DFT results

IrSi (space group Pnma, No. 62), one He atom captured by the Ir monovacancy, He with 6 Si and 4 Ir neighbors by r2SCAN+rVV10 on rescaled r2SCAN geometries (remark: not checked against measurements) => binding energy of interstitial He to the vacancy (positive if they attract, without zero-point energy) 1.92 eV, binding energy of interstitial He to the vacancy (positive if they attract, with zero-point energy from r2SCAN) 1.96 eV